First-principles data

amorphous SiO₂ with a surface OH concentration of 4.1 × 10¹⁴ cm⁻², etch step (*O)SiF3 + CH2F2(g) → *OCH2F + SiF4(g) (CH2F2 breaking the last Si-O back bond; once the site has reacted with 2 HF), initial coordination shell of the reacting Si: 3 F at 1.56, 1.57 and 1.57 Å plus 1 O at 1.60 Å, scissile bond 1.60 Å, supercell area 1.45 nm² by HSE06-D3(BJ)//r2SCAN+rVV10 with a CCSD(T) cluster correction (remark: not checked against measurements; one patch of a glass that a learned potential made; one site of one small amorphous model; the surface is metastable, as it has a lower form) -> initial-state adsorption energy Ead (negative for binding) -0.29 eV, reaction energy ΔEr (free reactants → free products) 0.11 eV, energy of the adsorbed products relative to the separated reactants -0.22 eV
otherwise H-passivated Si(001)-2×1 surface, reaction SiHCl(g) → SiHCl* (addition to dangling bonds; the Si atom bridges the two sites) at the two atoms of one dimer (bare Si and bare Si), 2.36 nm² surface cell by r2SCAN+rVV10 (remark: not checked against measurements; one of the step's bonds has already formed) -> pre-reaction adsorption energy, negative when bound -2.17 eV
Si0.5Ge0.5(100)-(2×1), with one H on each dimer atom, etch step (*Si)2GeF2 + HF(g) → (*Si)GeF3 + *SiH (HF breaking the Ge-Si back bond; once the site has reacted with 1 HF), at a site where one Ge atom starts bonded to F at 1.74, F at 1.76, Si at 2.39, Si at 2.39 Å, 1.22 nm² cell by rev-vdW-DF2//r2SCAN+rVV10 (remark: not checked against measurements; one random arrangement of the alloy) -> binding energy of the reactant on the surface before reaction (negative if bound) -0.40 eV, product energy with respect to the separated reactants -0.21 eV
(0001) surface of β-Si₃N₄ covered by 6.0 NH₂ and 6.0 NH per nm², reaction N-Zr(C5H5)(NMe2)2* + NH3 → N-Zr(C5H5)(NH2)(NMe2)* + HNMe2 (co-reactant's ligand exchange; following N-H* + ZrCp(NMe2)3 → N-Zr(C5H5)(NMe2)2* + HNMe2; the grafted Zr is bonded to one NH of the surface), 1.50 nm² surface cell by ωB97M-V//r2SCAN+rVV10 with a CCSD(T) cluster correction (remark: not checked against measurements) -> pre-reaction adsorption energy, negative when bound -0.37 eV, net reaction energy including product desorption, from separated reactants to separated products 0.21 eV, reaction energy ΔE, separated reactants → adsorbed products (before desorption) 0.01 eV, desorption energy E_des (gaseous product) 0.20 eV
fluorinated bixbyite In2O3(111), with 3.4 bridging F per nm², etch step HCl(g) → Cl (on 3 In) + H (on 1 O) (HCl splitting its H-Cl bond, starting over In and O), 1.78 nm² cell by rev-vdW-DF2//r2SCAN+rVV10 (remark: not checked against measurements) -> initial-state adsorption energy Ead (negative for binding) -0.35 eV, energy of reaction (infinitely separated reactants to product) -1.51 eV
4H-polytype SiC, (0001̄) surface with bilayer steps, remaining dangling bonds terminated by H, reaction H(g) + Cl* → HCl(g) (abstraction by a radical) at a surface Si atom at a step's edge, Si-H at a neighbouring site, 2.62 nm² periodic surface cell by ωB97M-V//r2SCAN+rVV10 (remark: not checked against measurements) -> pre-reaction adsorption energy, negative when bound 0.02 eV, net reaction energy including product desorption, from separated reactants to separated products 0.46 eV, reaction energy ΔE, separated reactants → adsorbed products (before desorption) 0.29 eV, desorption energy E_des (gaseous product) 0.17 eV
clean amorphous InGaZnO₄ surface, etch step *GaCl2 + *O + HCl(g) → *GaCl2-Cl + *O-H (HCl splitting its H-Cl bond; once the site has reacted with 2 HCl), 1.16 nm² surface cell by r2SCAN+rVV10 (remark: not checked against measurements; one patch of a glass that a learned potential made) -> binding energy of the reactant on the surface before reaction (negative if bound) -0.86 eV
bare (110) surface of rutile TiO₂, etch step SOCl2(g) → Cl (on 1 Ti) + SOCl (on 1 O and 1 Ti) (SOCl2 breaking its S-Cl bond), 1.15 nm² surface cell by HSE06-D3(BJ)//r2SCAN+rVV10 (remark: not checked against measurements; sensitive to the slab's thickness) -> binding energy of the reactant on the surface before reaction (negative if bound) -1.10 eV, product energy with respect to the separated reactants -2.31 eV
α-AlF₃(011̄2) with one extra AlF₃ formula unit, ligand transfer F* + BCl3 → Cl* + BFCl2, which hands Cl to the added Al atom (originally bonded to 5 F; already with 2 Cl in place of as many F), 1.92 nm² surface cell by RPBE//r2SCAN+rVV10 (remark: not checked against measurements) -> binding energy of the reactant on the surface before reaction (negative if bound) 0.17 eV
Ge(110) surface with each topmost Ge atom bonded to one H atom, etch step (*Ge)(*GeH)2GeH + NH3(g) → (*Ge)(*GeH)GeH(NH2) + *GeH2 (NH3 breaking the Ge-Ge chain bond), 1.36 nm² surface cell by HSE06-D3(BJ)//r2SCAN+rVV10 (remark: not checked against measurements) -> initial-state adsorption energy Ead (negative for binding) -0.16 eV, energy of reaction (infinitely separated reactants to product) 1.23 eV
Cl-terminated m-HfO₂(1̄11) (9.2 Cl nm⁻²), ligand transfer Cl* + Al(CH3)3 → CH3* + AlCl(CH3)2, which hands CH3 to a top Hf atom (originally bonded to 4 O and 3 Cl), 1.31 nm² surface cell by r2SCAN+rVV10 (remark: not checked against measurements; includes the strain of a crowded layer) -> binding energy of the reactant on the surface before reaction (negative if bound) -0.60 eV